Relaxed structures from a DFT study of the reaction N-H* + SiH2(NEt2)2 → N-SiH2(NEt2)* + HNEt2 (first ligand exchange) on AlN(10-10), with one NH2 on each top Al and one H on each top N

They can include metastable forms, forms that only their symmetry keeps from distorting, and reference structures, such as a clean host or a free molecule. Many lattices were held, and may come from another functional. Learned potentials proposed many of the starting structures, and made any amorphous part.

A slab (48 Al, 8 C, 58 H, 62 N and 1 Si atoms), relaxed in r2SCAN+rVV10 with the first 72 atoms held:
177
Lattice="10.556 0 0 -4.6852 8.7729 0 0 0 32.5" pbc="T T F"
H 1.182 0.505 6
H 3.92 1.971 6
H 6.657 3.428 6
H -1.161 4.895 6
H 1.577 6.352 6
H 4.315 7.818 6
H 2.739 0.37 6.476
H 5.476 1.83 6.475
H 8.215 3.294 6.476
H 0.396 4.754 6.476
H 3.135 6.218 6.476
H 5.872 7.679 6.476
N 1.778 0.233 6.77
N 4.515 1.695 6.77
N 7.253 3.156 6.77
N -0.566 4.62 6.77
N 2.173 6.081 6.771
N 4.91 7.544 6.77
H 8.093 1.277 7.665
H 0.274 2.738 7.665
H 3.012 4.201 7.665
H 5.75 5.662 7.665
H -2.068 7.125 7.665
H 0.67 8.586 7.665
Al 1.391 0.721 8.49
Al 4.128 2.183 8.49
Al 6.866 3.645 8.49
Al -0.952 5.107 8.49
Al 1.786 6.569 8.49
Al 4.524 8.031 8.49
N 8.298 0.921 8.608
N 0.48 2.384 8.607
N 3.218 3.846 8.607
N 5.956 5.308 8.607
N -1.863 6.77 8.607
N 0.875 8.232 8.607
N 3.023 0.95 9.423
N 5.761 2.412 9.423
N -2.057 3.875 9.423
N 0.681 5.337 9.423
N 3.418 6.799 9.423
N -4.4 8.261 9.423
Al 6.633 0.752 9.457
Al 9.371 2.214 9.457
Al 1.553 3.676 9.457
Al 4.29 5.138 9.457
Al 7.028 6.6 9.457
Al -0.79 8.062 9.457
Al 0.003 0.001 11.213
N 6.924 0.212 11.232
Al 2.741 1.463 11.213
N -0.894 1.674 11.232
Al 5.479 2.925 11.213
N 1.844 3.136 11.232
Al -2.339 4.387 11.213
N 4.581 4.598 11.232
Al 0.398 5.849 11.213
N -3.237 6.06 11.232
Al 3.136 7.311 11.213
N -0.499 7.522 11.232
Al 5.278 0.001 12.131
N 1.648 0.214 12.116
Al 8.016 1.463 12.131
N 4.386 1.676 12.116
Al 0.198 2.925 12.131
N 7.124 3.138 12.116
Al 2.936 4.387 12.131
N -0.694 4.6 12.116
Al 5.673 5.849 12.131
N 2.043 6.062 12.116
Al -2.145 7.311 12.131
N 4.781 7.524 12.116
Al 1.367 0.731 13.904
N 8.294 0.943 13.921
Al 4.106 2.192 13.901
N 0.475 2.406 13.919
Al 6.848 3.657 13.901
N 3.214 3.87 13.917
Al -0.97 5.123 13.905
N 5.953 5.332 13.917
Al 1.766 6.582 13.909
N -1.864 6.796 13.92
Al 4.5 8.043 13.907
N 0.873 8.255 13.92
Al 6.649 0.726 14.825
N 3.011 0.939 14.793
Al -1.169 2.194 14.819
N 5.757 2.401 14.785
Al 1.566 3.663 14.814
N -2.06 3.868 14.796
Al 4.305 5.123 14.816
N 0.673 5.335 14.807
Al -3.511 6.585 14.815
N 3.412 6.797 14.816
Al -0.768 8.043 14.83
N 6.143 8.257 14.812
Al 5.458 2.95 16.548
Al 10.54 0.022 16.588
N 6.934 0.206 16.624
Al 2.723 1.492 16.559
N -0.898 1.679 16.62
N 1.842 3.146 16.595
Al -2.353 4.417 16.566
N 4.587 4.61 16.596
Al 0.39 5.875 16.592
N -3.227 6.075 16.596
Al 3.116 7.317 16.603
N -0.479 7.534 16.622
N 1.65 0.208 17.42
N 4.386 1.672 17.373
N 7.125 3.117 17.393
N -0.697 4.585 17.427
N 2.05 6.032 17.446
Al 8.004 1.464 17.504
Al 0.219 2.932 17.529
Al 2.957 4.363 17.537
Al 5.708 5.812 17.53
Al -2.121 7.308 17.535
N 4.793 7.496 17.463
Al 5.289 0.006 17.591
H 4.16 2.037 18.31
H 6.869 3.521 18.313
H 1.495 0.494 18.391
H -0.906 4.969 18.363
H 1.902 6.306 18.448
H 4.644 7.76 18.441
N 3.341 3.794 19.231
N 6.168 5.192 19.19
N 0.472 2.492 19.295
N -1.824 6.808 19.255
N 8.381 1.263 19.37
N 0.804 8.682 19.386
H 9.377 1.518 19.529
H 7.127 5.396 19.465
H 1.435 2.337 19.585
H 4.296 3.907 19.554
H -0.948 7.133 19.665
H 5.048 0.752 19.757
H 7.835 1.969 19.869
H 8.165 0.361 20.011
H 0.096 3.142 19.981
H 2.736 4.044 20.005
H 5.593 5.337 20.008
H 1.779 6.581 19.987
H -2.522 6.986 19.968
H 3.794 6.454 20.115
H 5.133 7.352 20.843
Si 1.385 7.841 20.838
H -1.473 4.892 20.894
H 1.021 5.034 21.035
C 4.108 6.984 21.022
N 3.197 8.11 21.188
H -0.497 1.027 21.607
H 5.734 0.29 21.709
C -0.947 4.643 21.823
H -0.809 3.557 21.889
C 0.408 5.355 21.887
N 0.362 6.803 21.865
H -1.71 8.633 21.883
H 4.782 5.138 21.97
C 4.121 5.987 22.178
H 7.59 1.056 22.317
H 3.114 5.598 22.349
H -2.403 7.058 22.308
C 8.204 0.153 22.375
C 9.672 0.542 22.51
H -1.59 4.928 22.66
C -1.763 7.87 22.668
H 5.634 8.46 22.721
H 0.926 4.996 22.798
C -0.356 7.376 23.002
H 4.468 6.446 23.107
H 9.787 1.247 23.338
H 3.196 8.418 23.298
H 0.211 8.225 23.398
H -2.24 8.318 23.547
H -0.409 6.631 23.809

A slab (48 Al, 8 C, 58 H, 62 N and 1 Si atoms), relaxed in r2SCAN+rVV10 with the first 72 atoms held:
177
Lattice="10.556 0 0 -4.6852 8.7729 0 0 0 32.5" pbc="T T F"
H 1.182 0.505 6
H 3.92 1.971 6
H 6.657 3.428 6
H -1.161 4.895 6
H 1.577 6.352 6
H 4.315 7.818 6
H 2.739 0.37 6.476
H 5.476 1.83 6.475
H 8.215 3.294 6.476
H 0.396 4.754 6.476
H 3.135 6.218 6.476
H 5.872 7.679 6.476
N 1.778 0.233 6.77
N 4.515 1.695 6.77
N 7.253 3.156 6.77
N -0.566 4.62 6.77
N 2.173 6.081 6.771
N 4.91 7.544 6.77
H 8.093 1.277 7.665
H 0.274 2.738 7.665
H 3.012 4.201 7.665
H 5.75 5.662 7.665
H -2.068 7.125 7.665
H 0.67 8.586 7.665
Al 1.391 0.721 8.49
Al 4.128 2.183 8.49
Al 6.866 3.645 8.49
Al -0.952 5.107 8.49
Al 1.786 6.569 8.49
Al 4.524 8.031 8.49
N 8.298 0.921 8.608
N 0.48 2.384 8.607
N 3.218 3.846 8.607
N 5.956 5.308 8.607
N -1.863 6.77 8.607
N 0.875 8.232 8.607
N 3.023 0.95 9.423
N 5.761 2.412 9.423
N -2.057 3.875 9.423
N 0.681 5.337 9.423
N 3.418 6.799 9.423
N -4.4 8.261 9.423
Al 6.633 0.752 9.457
Al 9.371 2.214 9.457
Al 1.553 3.676 9.457
Al 4.29 5.138 9.457
Al 7.028 6.6 9.457
Al -0.79 8.062 9.457
Al 0.003 0.001 11.213
N 6.924 0.212 11.232
Al 2.741 1.463 11.213
N -0.894 1.674 11.232
Al 5.479 2.925 11.213
N 1.844 3.136 11.232
Al -2.339 4.387 11.213
N 4.581 4.598 11.232
Al 0.398 5.849 11.213
N -3.237 6.06 11.232
Al 3.136 7.311 11.213
N -0.499 7.522 11.232
Al 5.278 0.001 12.131
N 1.648 0.214 12.116
Al 8.016 1.463 12.131
N 4.386 1.676 12.116
Al 0.198 2.925 12.131
N 7.124 3.138 12.116
Al 2.936 4.387 12.131
N -0.694 4.6 12.116
Al 5.673 5.849 12.131
N 2.043 6.062 12.116
Al -2.145 7.311 12.131
N 4.781 7.524 12.116
Al 1.367 0.731 13.904
N 8.294 0.943 13.922
Al 4.106 2.191 13.901
N 0.475 2.405 13.919
Al 6.848 3.656 13.901
N 3.215 3.869 13.917
Al -0.97 5.122 13.905
N 5.953 5.331 13.917
Al 1.766 6.582 13.909
N -1.864 6.796 13.92
Al 4.5 8.043 13.907
N 0.874 8.254 13.921
Al 6.649 0.725 14.825
N 3.012 0.938 14.793
Al -1.169 2.193 14.819
N 5.758 2.399 14.786
Al 1.567 3.662 14.814
N -2.06 3.867 14.797
Al 4.305 5.122 14.816
N 0.673 5.334 14.808
Al -3.511 6.583 14.815
N 3.412 6.796 14.816
Al -0.768 8.042 14.83
N 6.143 8.256 14.812
Al 5.459 2.948 16.549
Al 10.54 0.021 16.587
N 6.934 0.205 16.625
Al 2.723 1.49 16.56
N 9.658 1.678 16.62
N 1.843 3.144 16.595
Al -2.352 4.415 16.567
N 4.588 4.608 16.597
Al 0.39 5.874 16.592
N -3.227 6.073 16.597
Al 3.116 7.316 16.603
N -0.48 7.532 16.622
N 1.65 0.206 17.419
N 4.386 1.669 17.375
N 7.126 3.115 17.396
N -0.696 4.583 17.428
N 2.05 6.03 17.446
Al 8.005 1.462 17.506
Al 0.219 2.929 17.528
Al 2.958 4.361 17.537
Al 5.708 5.81 17.531
Al -2.121 7.306 17.536
N 4.793 7.495 17.463
Al 5.289 0.003 17.592
H 4.159 2.034 18.312
H 6.87 3.521 18.315
H 1.493 0.495 18.39
H -0.905 4.965 18.364
H 1.904 6.304 18.448
H 4.644 7.76 18.441
N 3.341 3.794 19.232
N 6.168 5.192 19.191
N 0.481 2.481 19.292
N -1.827 6.805 19.256
N 8.387 1.255 19.371
N 0.799 8.673 19.387
H 9.387 1.494 19.526
H 7.126 5.399 19.466
H 1.449 2.346 19.575
H 4.298 3.902 19.551
H -0.95 7.127 19.666
H 5.039 0.739 19.761
H 7.857 1.97 19.873
H 8.161 0.353 20.017
H 0.095 3.118 19.983
H 2.741 4.052 20.007
H 5.592 5.336 20.009
H 1.785 6.576 19.982
H -2.525 6.991 19.967
H 3.802 6.456 20.122
Si 1.381 7.828 20.837
H -1.483 4.881 20.896
H 5.132 7.353 20.867
H 1.014 5.016 21.001
C 4.105 6.985 21.032
N 3.191 8.109 21.191
H -0.503 1.017 21.629
H 5.717 0.268 21.714
C -0.943 4.619 21.812
H -0.806 3.531 21.862
C 0.414 5.328 21.866
N 0.369 6.776 21.861
H -1.711 8.599 21.917
H 4.771 5.139 21.986
C 4.104 5.986 22.187
H 7.576 1.059 22.313
H 3.096 5.593 22.343
H -2.391 7.013 22.319
C 8.186 0.154 22.38
C 9.654 0.54 22.53
H -1.571 4.892 22.664
C -1.755 7.824 22.689
H 0.943 4.956 22.765
H 5.61 8.457 22.755
C -0.343 7.334 23.009
H 4.436 6.443 23.122
H 3.166 8.421 23.299
H 9.761 1.25 23.355
H 0.221 8.183 23.409
H -2.231 8.253 23.577
H -0.386 6.58 23.809

A slab (48 Al, 8 C, 58 H, 62 N and 1 Si atoms), relaxed in r2SCAN+rVV10 with the first 72 atoms held:
177
Lattice="10.556 0 0 -4.6852 8.7729 0 0 0 32.5" pbc="T T F"
H 1.182 0.505 6
H 3.92 1.971 6
H 6.657 3.428 6
H -1.161 4.895 6
H 1.577 6.352 6
H 4.315 7.818 6
H 2.739 0.37 6.476
H 5.476 1.83 6.475
H 8.215 3.294 6.476
H 0.396 4.754 6.476
H 3.135 6.218 6.476
H 5.872 7.679 6.476
N 1.778 0.233 6.77
N 4.515 1.695 6.77
N 7.253 3.156 6.77
N -0.566 4.62 6.77
N 2.173 6.081 6.771
N 4.91 7.544 6.77
H 8.093 1.277 7.665
H 0.274 2.738 7.665
H 3.012 4.201 7.665
H 5.75 5.662 7.665
H -2.068 7.125 7.665
H 0.67 8.586 7.665
Al 1.391 0.721 8.49
Al 4.128 2.183 8.49
Al 6.866 3.645 8.49
Al -0.952 5.107 8.49
Al 1.786 6.569 8.49
Al 4.524 8.031 8.49
N 8.298 0.921 8.608
N 0.48 2.384 8.607
N 3.218 3.846 8.607
N 5.956 5.308 8.607
N -1.863 6.77 8.607
N 0.875 8.232 8.607
N 3.023 0.95 9.423
N 5.761 2.412 9.423
N -2.057 3.875 9.423
N 0.681 5.337 9.423
N 3.418 6.799 9.423
N -4.4 8.261 9.423
Al 6.633 0.752 9.457
Al 9.371 2.214 9.457
Al 1.553 3.676 9.457
Al 4.29 5.138 9.457
Al 7.028 6.6 9.457
Al -0.79 8.062 9.457
Al 0.003 0.001 11.213
N 6.924 0.212 11.232
Al 2.741 1.463 11.213
N -0.894 1.674 11.232
Al 5.479 2.925 11.213
N 1.844 3.136 11.232
Al -2.339 4.387 11.213
N 4.581 4.598 11.232
Al 0.398 5.849 11.213
N -3.237 6.06 11.232
Al 3.136 7.311 11.213
N -0.499 7.522 11.232
Al 5.278 0.001 12.131
N 1.648 0.214 12.116
Al 8.016 1.463 12.131
N 4.386 1.676 12.116
Al 0.198 2.925 12.131
N 7.124 3.138 12.116
Al 2.936 4.387 12.131
N -0.694 4.6 12.116
Al 5.673 5.849 12.131
N 2.043 6.062 12.116
Al -2.145 7.311 12.131
N 4.781 7.524 12.116
Al 1.367 0.73 13.904
N 8.291 0.942 13.922
Al 4.108 2.193 13.901
N 0.475 2.405 13.919
Al 6.849 3.656 13.904
N 3.214 3.869 13.918
Al -0.971 5.121 13.904
N 5.952 5.33 13.917
Al 1.765 6.581 13.91
N -1.864 6.795 13.919
Al 4.5 8.043 13.905
N 0.874 8.253 13.923
Al 6.651 0.726 14.829
N 3.018 0.939 14.791
Al -1.173 2.194 14.821
N 5.758 2.399 14.792
Al 1.565 3.658 14.816
N -2.059 3.871 14.798
Al 4.305 5.122 14.816
N 0.672 5.332 14.81
Al -3.512 6.583 14.817
N 3.41 6.796 14.816
Al -0.771 8.039 14.823
N 6.141 8.252 14.8
Al 10.539 0.024 16.577
N 6.923 0.203 16.638
Al 2.716 1.488 16.557
N 9.647 1.673 16.608
Al 5.468 2.953 16.557
N 1.841 3.146 16.599
Al -2.349 4.416 16.571
N 4.588 4.607 16.597
Al 0.391 5.857 16.592
N -3.222 6.074 16.599
Al 3.122 7.322 16.6
N -0.481 7.518 16.623
N 1.654 0.192 17.386
N 4.388 1.663 17.391
N 7.131 3.132 17.389
N -0.684 4.569 17.442
N 2.052 6.033 17.444
Al 0.217 2.884 17.542
Al 2.961 4.359 17.529
Al 5.705 5.818 17.533
Al -2.13 7.316 17.537
N 4.792 7.499 17.451
Al 0.591 8.768 17.531
Al 8.011 1.47 17.551
H 1.441 0.61 18.312
H 4.153 2.03 18.326
H 6.896 3.507 18.325
H -0.876 4.875 18.402
H 1.899 6.284 18.439
H 4.664 7.814 18.419
N 0.576 2.27 19.206
N 3.323 3.811 19.235
N 6.137 5.24 19.21
N 8.108 1.201 19.338
N -1.887 6.965 19.294
N 0.728 8.625 19.433
H 7.065 5.551 19.496
H 6.039 0.646 19.645
H 4.281 3.912 19.554
H 1.395 2.524 19.741
H 4.491 0.142 19.767
H -0.158 1.916 19.803
H -1.061 6.722 19.831
H 8.11 0.371 19.93
H 8.134 2.008 19.952
H 2.728 4.095 20.005
H 5.526 5.381 20.001
H 1.639 6.391 20.039
H -2.553 7.321 19.969
H 3.673 6.25 20.316
H -1.821 4.646 20.746
H 0.682 4.73 20.803
Si 1.257 7.497 21.03
H 4.926 7.22 21.083
C 3.95 6.74 21.256
H -1.114 3.222 21.543
N 2.939 7.747 21.528
C -1.254 4.304 21.618
H 9.556 0.892 21.743
C 0.109 4.987 21.701
N 0.074 6.44 21.811
H 0.759 8.708 21.799
H 4.845 4.921 22.065
H -2.02 8.291 22.051
H -2.682 6.657 22.245
C 4.097 5.673 22.34
H -1.859 4.494 22.509
H 3.142 5.162 22.502
H 0.655 4.55 22.558
C 9.327 0.405 22.696
H 7.188 0.63 22.694
C -2.059 7.423 22.717
C 3.235 8.591 22.69
H 5.411 8.421 22.872
C -0.647 6.913 22.996
H 4.411 6.109 23.293
H 9.415 1.152 23.489
H -0.082 7.727 23.463
H -2.547 7.736 23.646
H 3.082 8.042 23.635
H -0.686 6.101 23.734

A slab (48 Al, 8 C, 58 H, 62 N and 1 Si atoms), relaxed in r2SCAN+rVV10 with the first 72 atoms held:
177
Lattice="10.556 0 0 -4.6852 8.7729 0 0 0 32.5" pbc="T T F"
H 1.182 0.505 6
H 3.919 1.971 6
H 6.657 3.428 6
H -1.161 4.895 6
H 1.577 6.352 6
H 4.315 7.818 6
H 2.739 0.37 6.476
H 5.476 1.83 6.475
H 8.215 3.294 6.476
H 0.396 4.754 6.476
H 3.135 6.218 6.476
H 5.872 7.679 6.476
N 1.778 0.233 6.77
N 4.515 1.695 6.77
N 7.253 3.156 6.771
N -0.566 4.62 6.77
N 2.173 6.081 6.771
N 4.91 7.544 6.77
H 8.093 1.277 7.665
H 0.274 2.738 7.665
H 3.012 4.201 7.665
H 5.75 5.662 7.665
H -2.068 7.125 7.665
H 0.67 8.586 7.665
Al 1.391 0.721 8.49
Al 4.128 2.183 8.49
Al 6.866 3.645 8.49
Al -0.952 5.107 8.49
Al 1.786 6.569 8.49
Al 4.524 8.031 8.49
N 8.298 0.921 8.607
N 0.48 2.384 8.607
N 3.218 3.846 8.607
N 5.956 5.308 8.607
N -1.863 6.77 8.607
N 0.875 8.232 8.607
N 3.023 0.95 9.423
N 5.761 2.412 9.423
N -2.057 3.875 9.423
N 0.681 5.337 9.423
N 3.418 6.799 9.423
N -4.4 8.261 9.423
Al 6.633 0.752 9.457
Al 9.371 2.214 9.457
Al 1.553 3.676 9.457
Al 4.29 5.138 9.457
Al 7.028 6.6 9.457
Al -0.79 8.062 9.457
Al 0.003 0.001 11.213
N 6.924 0.212 11.232
Al 2.741 1.463 11.213
N -0.894 1.674 11.232
Al 5.479 2.925 11.213
N 1.843 3.136 11.232
Al -2.339 4.387 11.213
N 4.581 4.598 11.232
Al 0.398 5.849 11.213
N -3.237 6.06 11.232
Al 3.136 7.311 11.213
N -0.499 7.522 11.232
Al 5.278 0.001 12.131
N 1.648 0.213 12.116
Al 8.016 1.463 12.131
N 4.386 1.676 12.116
Al 0.198 2.925 12.131
N 7.124 3.138 12.116
Al 2.936 4.387 12.131
N -0.694 4.6 12.116
Al 5.673 5.849 12.131
N 2.043 6.062 12.116
Al -2.145 7.311 12.131
N 4.781 7.524 12.116
Al 1.372 0.734 13.906
N 8.293 0.942 13.917
Al 4.107 2.196 13.907
N 0.477 2.407 13.919
Al 6.844 3.656 13.905
N 3.214 3.868 13.919
Al -0.973 5.117 13.904
N 5.95 5.33 13.919
Al 1.765 6.581 13.901
N -1.865 6.792 13.917
Al 4.505 8.042 13.905
N 0.871 8.255 13.916
Al 6.647 0.734 14.813
N 3.018 0.946 14.812
Al -1.171 2.193 14.819
N 5.752 2.406 14.811
Al 1.571 3.653 14.823
N 8.49 3.866 14.799
Al 4.306 5.114 14.823
N 0.677 5.33 14.798
Al -3.511 6.58 14.819
N 3.41 6.789 14.798
Al -0.776 8.045 14.814
N -4.403 8.255 14.8
Al -0.002 0.024 16.577
N 6.919 0.215 16.601
Al 2.723 1.479 16.593
N -0.893 1.674 16.603
Al 5.472 2.947 16.592
N 1.849 3.133 16.613
Al 8.196 4.403 16.576
N 4.584 4.593 16.613
Al 0.379 5.87 16.566
N -3.234 6.062 16.604
Al 3.127 7.336 16.566
N -0.495 7.532 16.602
N 1.664 0.184 17.438
N 4.397 1.653 17.449
N 7.137 3.107 17.436
N -0.688 4.581 17.396
N 2.055 6.036 17.414
N 4.791 7.505 17.396
Al 8.037 1.438 17.544
Al 0.201 2.912 17.535
Al 5.685 5.84 17.536
Al -2.133 7.282 17.545
Al 0.603 8.76 17.5
Al 2.952 4.358 17.55
H -0.831 4.947 18.347
H 4.566 7.832 18.347
H 1.434 0.551 18.377
H 4.278 1.881 18.446
H 6.956 3.504 18.373
H 1.903 6.324 18.381
N 8.304 0.811 19.233
N -1.756 6.723 19.237
N 0.458 2.405 19.26
N 3.122 4.043 19.33
N 5.967 5.332 19.257
N 0.879 8.26 19.321
H 0.422 7.357 19.489
H 1.884 8.132 19.479
H 9.251 0.841 19.596
H -2.292 5.948 19.613
H 1.271 2.844 19.687
H 5.145 4.917 19.69
H 3.56 3.264 19.812
H -0.307 2.469 19.921
H 6.362 5.991 19.917
H 7.691 1.033 20.018
H 2.757 4.675 20.033
H -1.595 7.363 20.017
H 4.508 1.526 20.262
H 2.379 1.019 20.41
H 6.142 2.991 20.417
Si 5.112 0.365 21.09
C 2.304 0.623 21.426
C 6.493 2.823 21.439
H 7.556 3.116 21.439
H -3.228 8.69 21.406
N 6.375 1.402 21.742
H 1.08 7.893 21.685
N -1.148 8.681 21.732
H -1.222 5.853 21.859
H 4.039 8.607 21.857
H 9.129 1.549 22.047
H -2.855 6.522 22.046
H 1.034 2.249 22.108
H 5.884 4.792 22.127
H 2.772 2.53 22.333
H 4.644 3.536 22.301
C 1.983 1.774 22.375
C 5.715 3.74 22.377
C 8.653 0.691 22.534
C -1.879 6.413 22.532
C 7.194 0.979 22.88
C -1.265 7.77 22.871
H 6.754 0.076 23.311
H -0.268 7.606 23.289
H 9.23 0.465 23.436
H 1.901 1.435 23.412
H 6.008 3.597 23.42
H -2.03 5.817 23.437
H 7.153 1.747 23.665
H -1.857 8.247 23.664

A slab (48 Al, 8 C, 58 H, 62 N and 1 Si atoms), relaxed in r2SCAN+rVV10 with the first 72 atoms held:
177
Lattice="10.556 0 0 -4.6852 8.7729 0 0 0 32.5" pbc="T T F"
H 1.182 0.505 6
H 3.919 1.971 6
H 6.657 3.428 6
H -1.161 4.895 6
H 1.577 6.352 6
H 4.315 7.818 6
H 2.739 0.37 6.476
H 5.476 1.83 6.475
H 8.215 3.294 6.476
H 0.396 4.754 6.476
H 3.135 6.218 6.476
H 5.872 7.679 6.476
N 1.778 0.233 6.77
N 4.515 1.695 6.77
N 7.253 3.156 6.771
N -0.566 4.62 6.77
N 2.173 6.081 6.771
N 4.91 7.544 6.77
H 8.093 1.277 7.665
H 0.274 2.738 7.665
H 3.012 4.201 7.665
H 5.75 5.662 7.665
H -2.068 7.125 7.665
H 0.67 8.586 7.665
Al 1.391 0.721 8.49
Al 4.128 2.183 8.49
Al 6.866 3.645 8.49
Al -0.952 5.107 8.49
Al 1.786 6.569 8.49
Al 4.524 8.031 8.49
N 8.298 0.921 8.607
N 0.48 2.384 8.607
N 3.218 3.846 8.607
N 5.956 5.308 8.607
N -1.863 6.77 8.607
N 0.875 8.232 8.607
N 3.023 0.95 9.423
N 5.761 2.412 9.423
N -2.057 3.875 9.423
N 0.681 5.337 9.423
N 3.418 6.799 9.423
N -4.4 8.261 9.423
Al 6.633 0.752 9.457
Al 9.371 2.214 9.457
Al 1.553 3.676 9.457
Al 4.29 5.138 9.457
Al 7.028 6.6 9.457
Al -0.79 8.062 9.457
Al 0.003 0.001 11.213
N 6.924 0.212 11.232
Al 2.741 1.463 11.213
N -0.894 1.674 11.232
Al 5.479 2.925 11.213
N 1.843 3.136 11.232
Al -2.339 4.387 11.213
N 4.581 4.598 11.232
Al 0.398 5.849 11.213
N -3.237 6.06 11.232
Al 3.136 7.311 11.213
N -0.499 7.522 11.232
Al 5.278 0.001 12.131
N 1.648 0.213 12.116
Al 8.016 1.463 12.131
N 4.386 1.676 12.116
Al 0.198 2.925 12.131
N 7.124 3.138 12.116
Al 2.936 4.387 12.131
N -0.694 4.6 12.116
Al 5.673 5.849 12.131
N 2.043 6.062 12.116
Al -2.145 7.311 12.131
N 4.781 7.524 12.116
Al 1.372 0.734 13.906
N 8.294 0.942 13.917
Al 4.107 2.195 13.907
N 0.476 2.407 13.918
Al 6.844 3.657 13.906
N 3.213 3.868 13.919
Al -0.974 5.117 13.905
N 5.951 5.331 13.921
Al 1.764 6.58 13.901
N -1.866 6.792 13.919
Al 4.506 8.042 13.904
N 0.869 8.254 13.917
Al 6.647 0.734 14.811
N 3.018 0.946 14.813
Al -1.171 2.193 14.817
N 5.752 2.405 14.809
Al 1.57 3.653 14.822
N 8.489 3.867 14.803
Al 4.306 5.114 14.822
N 0.675 5.33 14.801
Al -3.51 6.58 14.823
N 3.41 6.788 14.796
Al -0.777 8.044 14.817
N -4.402 8.254 14.8
Al -0.002 0.024 16.576
N 6.92 0.215 16.597
Al 2.722 1.481 16.593
N -0.893 1.675 16.6
Al 5.473 2.946 16.589
N 1.847 3.135 16.612
Al 8.195 4.402 16.582
N 4.584 4.592 16.611
Al 0.377 5.871 16.57
N -3.231 6.063 16.613
Al 3.127 7.336 16.564
N -0.498 7.532 16.608
N 1.663 0.187 17.44
N 4.397 1.653 17.446
N 7.136 3.103 17.44
N -0.689 4.582 17.405
N 2.054 6.037 17.413
N 4.792 7.503 17.394
Al 8.038 1.435 17.54
Al 0.199 2.909 17.534
Al 2.951 4.36 17.546
Al 5.684 5.837 17.537
Al 0.606 8.761 17.498
Al -2.134 7.286 17.558
H 4.563 7.831 18.343
H 1.431 0.559 18.375
H 4.295 1.886 18.444
H 6.943 3.499 18.375
H -0.829 4.935 18.361
H 1.905 6.327 18.38
N 8.32 0.794 19.221
N 0.473 2.397 19.255
N 3.128 4.049 19.325
N 5.959 5.313 19.254
N -1.761 6.768 19.268
N 0.904 8.282 19.318
H 0.433 7.392 19.517
H 1.911 8.138 19.456
H 9.275 0.826 19.565
H 1.295 2.834 19.665
H 5.121 4.922 19.681
H -2.258 5.976 19.659
H 3.571 3.27 19.799
H -0.272 2.45 19.939
H 6.367 5.963 19.915
H 7.732 1.053 20.016
H 2.706 4.639 20.031
H -1.621 7.429 20.033
H 4.68 1.61 20.228
H 2.501 1.205 20.426
H 8.246 3.228 20.552
H 5.779 3.192 20.952
Si 5.213 0.44 21.086
C 2.455 0.906 21.477
C 7.812 3.559 21.502
H 7.678 4.64 21.455
H 1.55 0.284 21.561
C 6.466 2.89 21.747
H 1.136 7.939 21.666
N 3.635 0.112 21.778
N 6.504 1.433 21.777
H 3.953 8.363 21.784
H 9.307 1.209 22.041
H 1.396 2.715 22.061
H -1.322 6.141 22.08
H 3.165 2.811 22.223
C 2.295 2.156 22.341
H 8.528 3.35 22.301
H -2.892 6.917 22.346
C 8.708 0.416 22.499
H 6.05 3.283 22.692
C -1.895 6.763 22.772
C 7.311 0.902 22.885
C -1.173 8.083 22.995
H 6.783 0.062 23.349
H 9.244 0.057 23.384
H 2.209 1.905 23.402
H -0.17 7.875 23.38
H 7.393 1.679 23.657
H -2.017 6.208 23.708
H -1.686 8.664 23.773
